formula	case	method	remark	Arrhenius activation energy for reaction from the adsorbed state (250 °C) [eV]	base-10 logarithm of the Arrhenius A factor for reaction from the adsorbed precursor state in s⁻¹ at 250 °C	log10[k(250 °C)/s⁻¹] for the adsorbed precursor state reacting	log10 of the rate constant of the reverse reaction in s⁻¹ at 250 °C	decadic logarithm of the reaction probability per incident molecule at 250 °C
amorphous SiO<sub>2</sub> with 4.1 OH/nm²	reaction O-H* + Ta(NMe2)5 → O-Ta(NMe2)4* + HNMe2 (Ta(NMe2)5 = pentakis(dimethylamido)tantalum) at a full inhibitor layer of (dimethylamino)trimethylsilane (bound by SiMe3(NMe2) + H* → SiC3H9* + C2H7N; 2.8 per nm²), less one molecule per cell,, 1.45 nm² supercell, gas pressure 10 Pa	transition-state theory on r2SCAN+rVV10	not checked against measurements; one patch of a glass that a learned potential made; the slab has a lower form; with estimated vibrations	0.66	11.3	5.0	6.3	-9.0